Calculated properties

We ran RPBE on the Ir/TaN/Ir sandwich with fcc (111) metal and a 7-plane, Ta-terminated B1 TaN(111) interlayer (listed from the bottom up, matched at 4:3:4 surface cells, strained by up to 0.7%, each crystal's close-packed rows turned from the last one's by 30° then 30°, the two leads twinned) (remark: the same calculation in r2SCAN missed its lab check; an idealized interface) and found that its W$_{a}$ of the upper Ir/TaN interface is 5.33 J m⁻².
When the CsCl-type NiAl(110) / C11b MoSi2(110) junction (listed from the bottom up, matched at 8:5 surface cells, strained by up to 1.7%, each crystal's close-packed rows turned from the last one's by 24°) is calculated with PBEsol (remark: the same calculation in r2SCAN missed its lab check; an idealized interface), the adhesion energy of MoSi$_{2}$ on NiAl is 3.23 J m⁻².
When the fcc Rh (bottom) / fcc Ir (top) interface on (001) planes (listed from the bottom up, strained by up to 0.6%, close-packed rows parallel) is calculated with r2SCAN (remark: this method missed its lab check; an idealized interface), the work of adhesion between lower Rh and upper Ir is 5.90 J m⁻².
We ran RPBE on the bcc Mo(110)/CsCl-type RuSi(110) interface (listed from the bottom up, matched at 11:6 surface cells, strained by up to 1.8%, each crystal's close-packed rows turned from the last one's by 9°) (remark: the same calculation in r2SCAN missed its lab check; an idealized interface) and found that its W$_{adh}$, RuSi on Mo is 3.31 J m⁻².
When the W/TiN/W sandwich with bcc (110) metal and a 7-plane, N-terminated B1 TiN(111) interlayer (listed from the bottom up, matched at 10:9:10 surface cells, strained by up to 1.3%, close-packed rows parallel) is calculated with RPBE (remark: the same calculation in r2SCAN missed its lab check; an idealized interface), the W$_{a}$ of the upper W/TiN interface is 3.72 J m⁻².
We ran r2SCAN on the Mo/TaN/Mo sandwich with bcc (110) metal and a 3-plane, Ta-terminated B1 TaN(111) interlayer (listed from the bottom up, matched at 6:5:6 surface cells, strained by up to 0.9%, each crystal's close-packed rows turned from the last one's by 19° then 19°) (remark: this method missed its lab check; an idealized interface) and found that its W$_{a}$ of the upper Mo/TaN interface is 5.18 J m⁻².
When the C11b MoSi2(110) / 11 atomic planes of N-terminated rock-salt TiN(111) / C11b MoSi2(110) junction (listed from the bottom up, matched at 3:7:3 surface cells, strained by up to 0.8%, each crystal's close-packed rows turned from the last one's by 19° then 19°) is calculated with RPBE (remark: the same calculation in r2SCAN missed its lab check; an idealized interface), the work of adhesion between TiN and upper MoSi$_{2}$ is 1.85 J m⁻².
We ran r2SCAN+rVV10 on the C54 TiSi2(001) / one sheet of h-BN / C54 TiSi2(001) junction (listed from the bottom up, matched at 1:4:1 surface cells, strained by up to 2.8%, each crystal's close-packed rows turned from the last one's by 29° then 29°, with a the shortest axis and c the longest, taking the sheet's zigzag rows) (remark: the same calculation in r2SCAN missed its lab check; an idealized interface) and found that its work of adhesion (between the h-BN and the upper TiSi2) is 0.54 J/m².